Crystal & Symmetry & Functional & Lowest optical phonon at the zone centre (negative if imaginary) [cm⁻¹] \\
\hline
CaLaZn$_4$ & F$\bar{4}$3m, No. 216 & PET-OMat-S (machine-learned potential) & 97.95 \\
Ir$_3$Mg & Cmmm, No. 65 & rVV10 & 55.32 \\